* TiS₂ (titanium disulfide), nanosheet: GGA-PBEsol mean in-plane stiffness (2D Young's modulus) 80.57 N/m
* Cd₂Fe₃Zn (space group No. 123): GGA-PBEsol incompressibility 133 GPa
* Ti5Mg3 (space group Cmmm): r²SCAN electronic DOS in a window of about ±0.2 eV centered on the Fermi energy 1.363 states/eV per atom
* ZnS (space group P63mc), +3% biaxial strain in the (0001) plane: Stillinger-Weber (force field) energy relative to the unstrained structure 10.62 meV/atom, average in-plane stress (tensile positive) 3.079 GPa